First-principles data

PW91 gives Hg1 Mg1 S4 Se2 Zn4 (Cm) a hole effective mass (harmonic mean over directions) of 0.442 m0.
GGA-PBEsol predicts that Ge2SnSiO8 (P1) (remark: doubtful) has a hole effective mass (harmonic mean over directions) of 7.275 m0.
GGA-PBEsol gives W3MoSe4TeS3 (Pm) a hole effective mass (harmonic mean over directions) of 0.826 m0.
GGA-PBE gives Hf2 La1 Na1 O6 (Imm2) a hole effective mass (harmonic mean over directions) of 1.935 m0.
GGA-PBE gives Na2PtH4 (I4/mmm) (remark: doubtful) a hole effective mass (harmonic mean over directions) of 2.777 m0.
GGA-PBEsol gives HfZrTiGeO8 (P2) (remark: doubtful) a hole effective mass (harmonic mean over directions) of 2.158 m0.
r2SCAN+D3(BJ) gives β-quartz germanium dioxide (remark: doubtful) a hole effective mass (harmonic mean over directions) of 3.492 m0.
GGA-PBE predicts that Ag2 As2 S3 Se3 (Cm) (remark: doubtful: the gap is so narrow that the bands may be inverted) has a hole effective mass (harmonic mean over directions) of 0.371 m0.